Computed values

VFeN2Cl2 (P-6m2, hexagonal), -2% strain applied along the [1-100] axis by rev-vdW-DF2 → mean transverse strain ε_trans 0.547 %
WTaCN (R3m, rhombohedral), -1.5% strain applied along the [0001] axis by DFT-PBEsol → mean transverse strain ε_trans 0.435 %
TaVC2 (R-3m, rhombohedral), +1.5% strain applied along the [0001] axis by DFT-PBE → mean transverse strain ε_trans -0.336 %
Ta2NbCo9 (P-3m1), +3% uniaxial strain along [11-20] by DFT (r2SCAN) → mean transverse strain ε_trans -0.747 %
VSiC2 (P6_3mc, hexagonal), -0.75% strain applied along the [1-100] axis by DFT (r2SCAN) → mean transverse strain ε_trans 0.170 %
tetragonal ZrO2, +1.2% strain applied along the [001] axis by DFT-PBEsol → mean transverse strain ε_trans -0.129 %
Ba2HfPbO6 (P4/mmm), +2.4% uniaxial strain along [001] by DFT (r2SCAN) → mean transverse strain ε_trans -0.497 %
ZrCl3 (P6_3/mcm, hexagonal), -0.75% strain applied along the [1-100] axis by PBE+D3(BJ) → mean transverse strain ε_trans 0.110 %
AgLiCl2 (R-3m, rhombohedral), -0.8% strain applied along the [1-100] axis by DFT-PBEsol → mean transverse strain ε_trans 0.284 %
ordered Sn0.125Ge0.125Si0.75 (P-42m, tetragonal), +2.25% strain applied along the [110] axis by DFT-PBE → mean transverse strain ε_trans -0.470 %
ZnGaInO4 (R3m, rhombohedral), -1.5% strain applied along the [1-100] axis by DFT-PBE → mean transverse strain ε_trans 0.518 %
ordered Sc0.75In0.25N (R-3m, rhombohedral), -3% strain applied along the [0001] axis by DFT-PBEsol → mean transverse strain ε_trans 0.644 %